Calculated properties

| Formula | Functional | Nearest surface Si distance from adsorbate Mo [Å] | Shortest bond from adsorbate Mo to surface Mo [Å] | Nearest surface Si distance from adsorbate H [Å] | Longest Mo–H bond in the adsorbed species [Å] |
|---|---|---|---|---|---|
| MoH$_2$ adsorbate on the silicon-terminated (112) face of tetragonal-phase MoSi$_2$ | rev-vdW-DF2 | 2.40 | 3.22 | 1.72 | 1.93 |